Q: What does r2SCAN give for Al1 Rh5 Ta2 (space group Pbam)?
A: The states at the Fermi level is 0.13 per eV per atom.

Q: What does r2SCAN give for Ca8 Ge1 Sn2 (space group C2/m)?
A: The states at the Fermi level is 0.51 per eV per atom.

Task: estimate the r2SCAN result for Pd5 Y6 Zn1 (space group Cmmm).
Answer: states at the Fermi level 0.64 per eV per atom

Q: What does r2SCAN give for Co2 Pt1 Rh2 (space group C2/m)?
A: The states at the Fermi level is 0.93 per eV per atom.

Task: estimate the r2SCAN result for F12 Fr4 Hg3 Rb1 (space group Im-3m).
Answer: states at the Fermi level 0.26 per eV per atom

Task: estimate the r2SCAN result for Ag1 La8 Rh5 (space group I-4).
Answer: states at the Fermi level 0.28 per eV per atom

Task: estimate the r2SCAN result for Y2Pt2In (space group Cmmm).
Answer: states at the Fermi level 0.47 per eV per atom

Q: What does r2SCAN give for LaNi3Sn2 (space group P-62m)?
A: The states at the Fermi level is 0.59 per eV per atom.

Q: What does r2SCAN give for Ni1 Sc2 Y1 (space group Pnma)?
A: The states at the Fermi level is 0.67 per eV per atom.

Task: estimate the r2SCAN result for Ag8 Ga1 Zn4 (space group C2/m).
Answer: states at the Fermi level 0.26 per eV per atom

Q: What does r2SCAN give for Cu1 Ge1 Mn2 Sn1 (space group Pmma)?
A: The states at the Fermi level is 0.40 per eV per atom.

Q: What does r2SCAN give for Cu1 Ga1 Pd1 Zn1 (space group F-43m)?
A: The states at the Fermi level is 0.27 per eV per atom.